First-principles data

Crystal & System & Theory & d$_{min}$(W–O), q = +2 [angstrom] & W dopant offset from the lattice site at q = +2 [angstrom] \\
\hline
tetragonal lead titanate & W replacing Ti & r2SCAN & 1.76 & 0.18 \\